{"compound": "α-Al2O3(0001) after hydroxylation, with 5.1 OH/nm² in terminal and 5.1 OH/nm² in bridging positions", "system": "surface O atom (bonded to 3 Al; accepting an H bond from O; 2.3 Å below the adsorbate-free surface's top heavy atom) beside intact adsorbed EtOH, surface coverage 0.73 nm⁻²", "method": "r²SCAN+rVV10", "remark": "a bond of the surface opens", "shortest bond length O-Al [Å]": 1.77, "longest bond length O-Al [Å]": 1.91, "hydrogen-bond length from H to its acceptor (accepted from O) [Å]": 1.60}